Formula	Symmetry	System	Method	Remark	Result
DyWB4	Pbam	(010) slab, 11.6 Å thick layer	PBEsol	-	density of states within about 0.2 eV of the Fermi energy 1.137 states/eV per atom; spin polarisation near the Fermi level -70.53 %; largest single-site spin moment (m_max) 4.798 Bohr magnetons
Ru5Pt2	Immm	-	r2SCAN+SOC	-	density of states within about 0.2 eV of the Fermi energy 1.000 states/eV per atom
RhIn2	I4/mcm	(101) slab, 4.3 Å thick layer	r2SCAN	doubtful: the cells may differ in a second way, such as a distortion that only some of them made, so their differences needn't come from the stated change	density of states within about 0.2 eV of the Fermi energy 0.444 states/eV per atom
LaY5Al4	P4/mmm	-	PBEsol	-	density of states within about 0.2 eV of the Fermi energy 0.628 states/eV per atom
SrAu4ZnIn	I-4m2	(100) slab, 7.1 Å thick layer	HISS	doubtful	density of states within about 0.2 eV of the Fermi energy 0.288 states/eV per atom
HfZrSn	P-62m	(10-10) slab, 13.3 Å thick layer	PBEsol	-	density of states within about 0.2 eV of the Fermi energy 0.895 states/eV per atom
MoMn2Ga	P4/mmm	(110) slab, 6.3 Å thick layer	r2SCAN	doubtful	density of states within about 0.2 eV of the Fermi energy 0.640 states/eV per atom; spin polarisation near the Fermi level 3.71 %; largest single-site spin moment (m_max) 3.809 Bohr magnetons
Mg4HfAg5	P4/mmm	(110) surface, 9.0 Å film	HSE06	-	density of states within about 0.2 eV of the Fermi energy 0.488 states/eV per atom